Simulation summary

Formula & Space group & Case & Functional & Remark & Result \\
\hline
SrPd₅ (0001)/Y₂BiO₂ (001) interface & - & - & r2SCAN+rVV10 & - & ideal work of separation 3.34 J/m2; shortest film–substrate distance 2.67 Å; ΔΦ (film relative to the substrate) 1.03 eV \\
Os(0001) on ZrO2(−111) (baddeleyite structure) & - & - & r2SCAN+rVV10 & this method failed a lab check: a work of adhesion's change between two substrates & ideal work of separation 1.55 J/m2; work of adhesion (capped at twice the metal surface energy) 1.55 J/m2; Young's contact angle 125 ° \\
Pb₃Cr gate electrode on HfO₂ & - & - & r2SCAN with HSE06 band edges & a learned potential made the glass; doubtful & p-SBH 3.89 eV \\
Ta (110)/ilmenite-type CaSnO₃ (101̄4) interface & - & - & r2SCAN+rVV10 & this method failed a lab check: work of separation & ideal work of separation 3.15 J/m2 \\
CaNi₄O₈ & R3̄m, no. 166 & (011̄2) slab & r2SCAN+U & - & specific surface energy 0.94 J/m2 \\
P-4m2 InGaSb2(112) [zincblende (110)] on Fm-3m HfO2(110) & - & - & r2SCAN+rVV10 with HSE06 band edges & - & valence band step from the substrate to the film 3.90 eV; conduction band step from the substrate to the film -1.42 eV \\
SrGeSe2 & Pnma & - & HSE06 hybrid DFT & - & calculated direct band gap 1.26 eV; calculated electronic band gap E_g with SOC included 1.25 eV \\
Cu₃NbS₄ (110)/NaCl (110) heterojunction, fit 2 & - & - & r2SCAN+rVV10 with HSE06 band edges & - & valence band step from the substrate to the film 2.61 eV; conduction band step from the substrate to the film -1.49 eV \\
SiS₂ (100)/ZnF₂ (101) heterojunction & - & - & r2SCAN+rVV10 with HSE06 band edges & - & valence band step from the substrate to the film 2.02 eV; conduction band step from the substrate to the film -0.260 eV \\
NdB₃O₆ (101̄)/Ge (100) heterojunction & - & - & r2SCAN+rVV10 with HSE06 band edges & 4f levels left out & valence band step from the substrate to the film -3.64 eV; conduction band step from the substrate to the film 3.14 eV \\
hexagonal BN (0001)/BaSnO₃ (110) heterojunction, fit 2 & - & - & r2SCAN+rVV10 with HSE06 band edges & - & valence band step from the substrate to the film 1.98 eV; conduction band step from the substrate to the film 4.91 eV \\
Y₆WO₁₂ (101̄1)/hexagonal BN (0001) interface & - & - & r2SCAN+rVV10 & - & ideal work of separation 0.826 J/m2; shortest film–substrate distance 1.49 Å; interfacial dipole energy -1.41 eV \\